Simulation summary

At the DFT-PBEsol level, Zn2AlNS2 (Cmc21) shows a min. optical phonon freq. at Γ (imag. as negative) of 87.03 1/cm.
At the PET-OMat-S (machine-learned potential) level, Zr3Ta2AlC2 (P3m1) shows a min. optical phonon freq. at Γ (imag. as negative) of 33.03 1/cm.
According to MACE-MPA-0 (machine-learned potential), VMnFe (P4/nmm) has a min. optical phonon freq. at Γ (imag. as negative) of 120.5 1/cm.
At the PET-OMat-S (machine-learned potential) level, intermetallic Co$_5$Cu$_2$ (Immm) shows a min. optical phonon freq. at Γ (imag. as negative) of 77.46 1/cm.
According to DFT-r2SCAN, Na4UO5 (I4/m) (+1.5% uniaxial strain along [001]) has a min. optical phonon freq. at Γ (imag. as negative) of 124.5 1/cm, an average ε$_∞$ of 3.309, an isotropically averaged refractive index n(λ → ∞) of 1.819 and a birefringence Δn (n$_e$ − n$_o$) of 0.091.
According to DFT-PBEsol, intermetallic Pt$_5$Al$_6$ (Immm) has a min. optical phonon freq. at Γ (imag. as negative) of 58.81 1/cm.
According to PET-MAD-S 1.6 (machine-learned potential), Hg3 Mg5 S7 Se1 (P3m1) has a min. optical phonon freq. at Γ (imag. as negative) of 17.58 1/cm.
At the MEAM (force field) level, intermetallic Mn$_2$Fe$_2$Co$_3$ (R3m) shows a min. optical phonon freq. at Γ (imag. as negative) of 55.68 1/cm.
At the DFT-PBEsol level, CaSc2O4 (Fd-3m) shows a min. optical phonon freq. at Γ (imag. as negative) of 152.4 1/cm, an average ε$_∞$ of 4.114, an isotropically averaged refractive index n(λ → ∞) of 2.028 and a birefringence Δn (n$_e$ − n$_o$) of 0.000.
According to MACE-MPA-0 (machine-learned potential), FeCo2Pt (P4/mmm) has a min. optical phonon freq. at Γ (imag. as negative) of 117.6 1/cm.
At the EAM (force field) level, intermetallic Ni$_2$CuAl$_4$ (R3m) (remark: doubtful: it relaxed to a cell whose proportions differ from the given one's by over 8%) shows a min. optical phonon freq. at Γ (imag. as negative) of 47.78 1/cm.
According to DFT-r2SCAN, Sc1 Se1 Te1 (P-1) has a min. optical phonon freq. at Γ (imag. as negative) of 56.80 1/cm.
According to PET-OMat-S (machine-learned potential), TaW2CN2 (P3m1) has a min. optical phonon freq. at Γ (imag. as negative) of 99.41 1/cm.
According to SevenNet-l3i5 (machine-learned potential), C2 N1 O1 Zr4 (R-3m) has a min. optical phonon freq. at Γ (imag. as negative) of 82.16 1/cm.
According to PET-OMat-S (machine-learned potential), PbWF6 (R-3) (remark: doubtful: it relaxed to a cell whose proportions differ from the given one's by over 8%) has a min. optical phonon freq. at Γ (imag. as negative) of -198.5 1/cm.
At the DFT-PBEsol level, CdO (cadmium oxide) (Fm-3m) (uniaxial [001] strain of +2.25%, laterally clamped) shows a min. optical phonon freq. at Γ (imag. as negative) of 196.5 1/cm.
According to MACE-MPA-0 (machine-learned potential), TiFeGe (titanium iron germanide) (P6$_3$/mmc) has a min. optical phonon freq. at Γ (imag. as negative) of -91.35 1/cm.
At the PET-OMAD-S (machine-learned potential) level, Cu2SnSiP4 (I-4) shows a min. optical phonon freq. at Γ (imag. as negative) of 87.53 1/cm.
According to PET-OMat-S (machine-learned potential), Mn$_4$Co$_8$Pb$_3$Si (manganese cobalt lead silicide) (R-3m) has a min. optical phonon freq. at Γ (imag. as negative) of 54.19 1/cm.
At the PET-OMat-S (machine-learned potential) level, Ag1 Cd2 Sb1 Se4 (Cm) shows a min. optical phonon freq. at Γ (imag. as negative) of 24.51 1/cm.
At the SevenNet-l3i5 (machine-learned potential) level, Ru4NiGe5 (C2/m) shows a min. optical phonon freq. at Γ (imag. as negative) of 60.90 1/cm.
According to DFT-PBEsol, intermetallic Pd$_4$Au$_2$Ag$_3$ (C2/m) has a min. optical phonon freq. at Γ (imag. as negative) of 65.44 1/cm.
According to MACE-MPA-0 (machine-learned potential), CoPd$_7$Si$_2$ (cobalt palladium silicide) (I4/mmm) has a min. optical phonon freq. at Γ (imag. as negative) of 72.48 1/cm.
At the PET-OMAD-S (machine-learned potential) level, YTi$_2$N$_3$ (yttrium titanium nitride) (I4/mmm) shows a min. optical phonon freq. at Γ (imag. as negative) of 189.6 1/cm.
According to r²SCAN+D3(BJ), AgH4C2N3Te2 (P21/c) has a min. optical phonon freq. at Γ (imag. as negative) of 20.64 1/cm, an average ε$_∞$ of 4.325 and an isotropically averaged refractive index n(λ → ∞) of 2.080.
According to SevenNet-0 (machine-learned potential), Al1 Co2 Ir2 Ti2 Zn1 (P-4m2) has a min. optical phonon freq. at Γ (imag. as negative) of 57.79 1/cm.
At the MACE-MPA-0 (machine-learned potential) level, intermetallic WCo$_4$Pt (F-43m) shows a min. optical phonon freq. at Γ (imag. as negative) of 81.99 1/cm.
According to SevenNet-0 (machine-learned potential), InGa$_4$Al$_2$N$_7$ (indium gallium aluminum nitride) (R3m) has a min. optical phonon freq. at Γ (imag. as negative) of 59.31 1/cm.
At the DFT-PBEsol level, YSc2Si4 (Immm) shows a min. optical phonon freq. at Γ (imag. as negative) of 116.9 1/cm.
At the MACE-MPA-0 (machine-learned potential) level, Nb$_3$SnTe$_6$ (niobium tin telluride) (P6$_3$22) shows a min. optical phonon freq. at Γ (imag. as negative) of 22.31 1/cm.
According to SevenNet-0 (machine-learned potential), RbLiMgSe2 (I-4m2) has a min. optical phonon freq. at Γ (imag. as negative) of 39.65 1/cm.
At the MACE-MPA-0 (machine-learned potential) level, intermetallic Pt$_2$Cu$_3$Al$_5$ (P4/mmm) shows a min. optical phonon freq. at Γ (imag. as negative) of 53.73 1/cm.